First-principles data

Formula, Space group, System, Theory, Remark, Result
tungsten disilicide, I4/mmm, "lanthanum substitutional on tungsten (LaW), chemical potentials bounded by the elemental phases or spontaneous vacancy formation, competing compounds not considered", optB86b-vdW on r2SCAN geometries, not checked against measurements; may not be converged with the cell's size, "solution energy (W-rich, La from bulk La) 5.52 eV; solution energy (Si-rich, La from bulk La) 4.60 eV"
single Ca interstitial in bond-switching amorphous SiO2 of ordinary density, -, "charge 0 e, most stable site in each amorphous cell, cell-averaged", r2SCAN, not checked against measurements; the glass is a bond-switching model, solution energy (against bulk Ca) -0.68 eV; solution energy (against a free Ca atom) -2.79 eV
TiN, Fm-3m, "S trapped at a vacancy of Ti, S next to 2 N, including the vacancy's formation, S taken from S2 gas, removed Ti referred to the pure element", RPBE on rescaled r2SCAN geometries, not checked against measurements, solution energy (without zero-point energy) 7.38 eV; solution energy (with zero-point energy from r2SCAN) 7.43 eV
NbN, P-6m2, Al on Nb's site, r2SCAN, not checked against measurements, solution energy (against bulk Al and bulk Nb) 2.76 eV